Computed values

HSE06 on r2SCAN geometries predicts that an O atom (bonded to 2 In and 1 Ga at 1.90 to 2.12 Å) in InGaZnO₄ (amorphous, low density, 5.24 g/cm³) (undefected host, quenched structure no. 4) (remark: such values missed their lab check; a learned potential made the glass) has an oxygen-17 quadrupolar coupling C_Q of 3.71 MHz.
r²SCAN gives Cu replacing Al at the Σ5 (310) symmetric tilt boundary about [001] in the θ phase CuAl₂ (substituting on the most compressed Al site, one antisite atom per 0.91 nm²) (remark: not checked against measurements) an E_seg relative to a substitutional site in bulk CuAl₂ (negative if bound) of -0.58 eV.